Computed values

PBEsol gives GaInGe₂O₇ in Imma, orthorhombic a bulk elastic modulus of 216 GPa.